Within r²SCAN+rVV10, Ag2WS4 [P-42m] is found to have an average QTAIM atomic volume of Ag of 22.2 Å³, an average QTAIM atomic volume of W of 14.3 Å³ and an average QTAIM atomic volume of S of 29.9 Å³.
Sr2InRhO6 [Fm-3m, #225] was studied in r²SCAN, where its average QTAIM atomic volume of Sr equals 16.7 Å³, its average QTAIM atomic volume of In equals 10.3 Å³, its average QTAIM atomic volume of Rh equals 9.7 Å³ and its average QTAIM atomic volume of O equals 12.9 Å³.
Au(SeO3)Cl [P-1] was studied in r²SCAN+rVV10, where its average QTAIM atomic volume of Au equals 18.0 Å³, its average QTAIM atomic volume of Se equals 15.5 Å³, its average QTAIM atomic volume of Cl equals 30.4 Å³ and its average QTAIM atomic volume of O equals 13.5 Å³.
Tl2Sc2HfTe6 [C2/m, #12] was studied in r²SCAN+rVV10, where its average QTAIM atomic volume of Tl equals 31.8 Å³, its average QTAIM atomic volume of Sc equals 11.9 Å³, its average QTAIM atomic volume of Hf equals 15.1 Å³ and its average QTAIM atomic volume of Te equals 42.4 Å³.
Zr3Cu4Zn4 [C2/m, #12] was studied in r²SCAN, where its average QTAIM atomic volume of Zr equals 15.0 Å³, its average QTAIM atomic volume of Cu equals 15.3 Å³ and its average QTAIM atomic volume of Zn equals 16.2 Å³.
Within r²SCAN, Sc2PdGa [P4/mmm] is found to have an average QTAIM atomic volume of Sc of 11.4 Å³, an average QTAIM atomic volume of Pd of 25.5 Å³ and an average QTAIM atomic volume of Ga of 24.7 Å³.
Mn6VO12 [R-3] was studied in r²SCAN+U, where its average QTAIM atomic volume of Mn equals 7.9 Å³, its average QTAIM atomic volume of V equals 6.1 Å³ and its average QTAIM atomic volume of O equals 11.2 Å³.
Na3HfV2S6 [C2/m, #12] was studied in r²SCAN, where its average QTAIM atomic volume of Na equals 8.8 Å³, its average QTAIM atomic volume of Hf equals 12.1 Å³, its average QTAIM atomic volume of V equals 10.5 Å³ and its average QTAIM atomic volume of S equals 27.7 Å³.
Within r²SCAN, MnCrN2 [I-42d, #122] is found to have an average QTAIM atomic volume of Mn of 10.4 Å³, an average QTAIM atomic volume of Cr of 8.6 Å³ and an average QTAIM atomic volume of N of 12.6 Å³.
takedaite (Ca3(BO3)2) was studied in r²SCAN, where its average QTAIM atomic volume of Ca equals 11.6 Å³, its average QTAIM atomic volume of B equals 1.5 Å³ and its average QTAIM atomic volume of O equals 14.8 Å³.
C7H10N2O2 [P-1, #2] was studied in r²SCAN+rVV10, where its average QTAIM atomic volume of C equals 8.6 Å³, its average QTAIM atomic volume of H equals 6.0 Å³, its average QTAIM atomic volume of O equals 15.7 Å³ and its average QTAIM atomic volume of N equals 16.3 Å³.
BaPd4As2 [Cmmm, #65] was studied in r²SCAN, where its average QTAIM atomic volume of Ba equals 26.1 Å³, its average QTAIM atomic volume of Pd equals 18.5 Å³ and its average QTAIM atomic volume of As equals 21.1 Å³.
Within r²SCAN, ordered Mg0.2Cd0.8O [I4/m, #87] is found to have an average QTAIM atomic volume of Mg of 5.0 Å³, an average QTAIM atomic volume of Cd of 13.7 Å³ and an average QTAIM atomic volume of O of 12.8 Å³.
K4IrH6 [Im-3m] was studied in r²SCAN, where its average QTAIM atomic volume of K equals 31.6 Å³, its average QTAIM atomic volume of Ir equals 20.6 Å³ and its average QTAIM atomic volume of H equals 16.3 Å³.
LaNi2ZnAl4 [Immm, #71] was studied in r²SCAN, where its average QTAIM atomic volume of La equals 22.2 Å³, its average QTAIM atomic volume of Ni equals 24.7 Å³, its average QTAIM atomic volume of Zn equals 16.7 Å³ and its average QTAIM atomic volume of Al equals 11.7 Å³.
Within r²SCAN, Na6Au2Ga [R-3m, #166] is found to have an average QTAIM atomic volume of Na of 12.1 Å³, an average QTAIM atomic volume of Au of 57.3 Å³ and an average QTAIM atomic volume of Ga of 38.5 Å³.
SrCuZnSi2 [I-4m2] was studied in r²SCAN, where its average QTAIM atomic volume of Sr equals 17.3 Å³, its average QTAIM atomic volume of Cu equals 15.7 Å³, its average QTAIM atomic volume of Zn equals 15.3 Å³ and its average QTAIM atomic volume of Si equals 20.8 Å³.
ordered Cd0.5Zn0.5Ga2S4 [P-4, #81] was studied in r²SCAN, where its average QTAIM atomic volume of Cd equals 19.6 Å³, its average QTAIM atomic volume of Zn equals 13.6 Å³, its average QTAIM atomic volume of Ga equals 12.5 Å³ and its average QTAIM atomic volume of S equals 27.9 Å³.
Within r²SCAN+rVV10, CsAgBr2 [Cmcm, #63] is found to have an average QTAIM atomic volume of Cs of 37.9 Å³, an average QTAIM atomic volume of Ag of 22.5 Å³ and an average QTAIM atomic volume of Br of 35.8 Å³.
ThHfN2Se [P21/m, #11] was studied in r²SCAN, where its average QTAIM atomic volume of Th equals 20.1 Å³, its average QTAIM atomic volume of Hf equals 13.0 Å³, its average QTAIM atomic volume of N equals 15.4 Å³ and its average QTAIM atomic volume of Se equals 38.0 Å³.
Within r²SCAN, TiPd6Al2 [C2/m] is found to have an average QTAIM atomic volume of Ti of 9.4 Å³, an average QTAIM atomic volume of Pd of 18.2 Å³ and an average QTAIM atomic volume of Al of 7.2 Å³.
La3Mg3Ir [Fd-3m, #227] was studied in r²SCAN, where its average QTAIM atomic volume of La equals 28.5 Å³, its average QTAIM atomic volume of Mg equals 29.9 Å³ and its average QTAIM atomic volume of Ir equals 35.8 Å³.
Ca3SeO6 [R-3] was studied in r²SCAN, where its average QTAIM atomic volume of Ca equals 12.0 Å³, its average QTAIM atomic volume of Se equals 6.4 Å³ and its average QTAIM atomic volume of O equals 14.8 Å³.
Within r²SCAN, RbLi2H3 [I4/mmm, #139] is found to have an average QTAIM atomic volume of Rb of 25.7 Å³, an average QTAIM atomic volume of Li of 3.8 Å³ and an average QTAIM atomic volume of H of 15.4 Å³.